{"compound": "CN on Mo(110)", "system": "1.12 nm² surface supercell", "method": "RPBE//rev-vdW-DF2", "average formation energy per adsorbate at a coverage of 0.9 nm⁻², relative to gas-phase CH4, NH3 and H2 [eV]": 1.12, "average formation energy per adsorbate at a coverage of 1.8 nm⁻², relative to gas-phase CH4, NH3 and H2 [eV]": 1.06, "average formation energy per adsorbate at a coverage of 2.7 nm⁻², relative to gas-phase CH4, NH3 and H2 [eV]": 1.13, "average formation energy per adsorbate at a coverage of 3.6 nm⁻², relative to gas-phase CH4, NH3 and H2 [eV]": 1.15, "average formation energy per adsorbate at a coverage of 4.5 nm⁻², relative to gas-phase CH4, NH3 and H2 [eV]": 1.26, "average formation energy per adsorbate at a coverage of 5.3 nm⁻², relative to gas-phase CH4, NH3 and H2 [eV]": 1.35}
{"compound": "an adlayer of atomic P on Rh(111)", "system": "1.01 nm² cell", "method": "optB88-vdW//rev-vdW-DF2", "average formation energy per adsorbed species at 1.0 per square nanometre, relative to PH3 and H2 in the gas phase [eV]": -2.18, "average formation energy per adsorbed species at 4.0 per square nanometre, relative to PH3 and H2 in the gas phase [eV]": -2.15, "average formation energy per adsorbed species at 6.0 per square nanometre, relative to PH3 and H2 in the gas phase [eV]": -2.09, "average formation energy per adsorbed species at 7.9 per square nanometre, relative to PH3 and H2 in the gas phase [eV]": -1.94, "average formation energy per adsorbed species at 9.9 per square nanometre, relative to PH3 and H2 in the gas phase [eV]": -1.63, "average formation energy per adsorbed species at 11.9 per square nanometre, relative to PH3 and H2 in the gas phase [eV]": -1.34}
{"compound": "atomic O adlayer on Ir(111)", "system": "1.03 nm² surface supercell", "method": "RPBE//rev-vdW-DF2", "integral formation energy per adsorbate at 1.0 nm⁻², referred to gaseous O2 [eV]": -1.52, "integral formation energy per adsorbate at 3.9 nm⁻², referred to gaseous O2 [eV]": -1.44, "integral formation energy per adsorbate at 5.8 nm⁻², referred to gaseous O2 [eV]": -1.35, "integral formation energy per adsorbate at 7.8 nm⁻², referred to gaseous O2 [eV]": -1.27, "integral formation energy per adsorbate at 9.7 nm⁻², referred to gaseous O2 [eV]": -1.11, "integral formation energy per adsorbate at 11.6 nm⁻², referred to gaseous O2 [eV]": -0.95}
{"compound": "Cp-covered Si-terminated CoSi2(111)", "system": "1.49 nm² surface supercell", "method": "rev-vdW-DF2", "remark": "not checked against measurements", "average formation energy per adsorbed species at 5.4 per square nanometre, relative to CH4 and H2 in the gas phase [eV]": 6.08}
{"compound": "an adlayer of atomic N on Al-terminated Al3Ta(110)", "system": "1.4 nm² cell", "method": "optB88-vdW//rev-vdW-DF2", "remark": "not checked against measurements", "integral formation energy per adsorbate at 0.7 nm⁻², referred to gaseous N2 [eV]": -0.94, "integral formation energy per adsorbate at 2.2 nm⁻², referred to gaseous N2 [eV]": -1.11}
{"compound": "atomic Si adlayer on Ru(10-15)", "system": "1.35 nm² surface supercell", "method": "rev-vdW-DF2", "average formation energy per adsorbed species at 0.7 per square nanometre, relative to SiH4 and H2 in the gas phase [eV]": -2.31, "average formation energy per adsorbed species at 3.0 per square nanometre, relative to SiH4 and H2 in the gas phase [eV]": -2.15, "average formation energy per adsorbed species at 5.9 per square nanometre, relative to SiH4 and H2 in the gas phase [eV]": -2.02, "average formation energy per adsorbed species at 7.4 per square nanometre, relative to SiH4 and H2 in the gas phase [eV]": -1.89, "average formation energy per adsorbed species at 8.9 per square nanometre, relative to SiH4 and H2 in the gas phase [eV]": -1.75, "average formation energy per adsorbed species at 11.8 per square nanometre, relative to SiH4 and H2 in the gas phase [eV]": -1.53}
{"compound": "an adlayer of MoCp on Si-terminated hexagonal MoSi2(10-11)", "system": "1.07 nm² cell", "method": "optB88-vdW//rev-vdW-DF2", "remark": "not checked against measurements; the surface itself rearranges; may be far too high, as forms that rebuild the surface were set aside", "integral formation energy per adsorbate at 5.6 nm⁻², Mo(s)/CH4(g)/H2(g) references [eV]": 5.74}
{"compound": "layer of adsorbed I atoms on Si/Ti-terminated C54 TiSi2(131) (lattice parameters a < b < c)", "system": "1.11 nm² surface supercell", "method": "RPBE//rev-vdW-DF2", "remark": "not checked against measurements", "integral formation energy per adsorbate at 0.9 nm⁻², referred to gaseous I2 [eV]": -1.70, "integral formation energy per adsorbate at 1.8 nm⁻², referred to gaseous I2 [eV]": -1.66, "integral formation energy per adsorbate at 2.7 nm⁻², referred to gaseous I2 [eV]": -1.64, "integral formation energy per adsorbate at 3.6 nm⁻², referred to gaseous I2 [eV]": -1.53, "integral formation energy per adsorbate at 4.5 nm⁻², referred to gaseous I2 [eV]": -1.47, "integral formation energy per adsorbate at 5.4 nm⁻², referred to gaseous I2 [eV]": -1.42}
{"compound": "Si adatom overlayer on Ni/Si-terminated NiSi(111)", "system": "1.16 nm² surface supercell", "method": "rev-vdW-DF2", "remark": "not checked against measurements", "average formation energy per adsorbed species at 0.9 per square nanometre, relative to SiH4 and H2 in the gas phase [eV]": -0.69, "average formation energy per adsorbed species at 2.6 per square nanometre, relative to SiH4 and H2 in the gas phase [eV]": -0.68, "average formation energy per adsorbed species at 13.0 per square nanometre, relative to SiH4 and H2 in the gas phase [eV]": -0.24}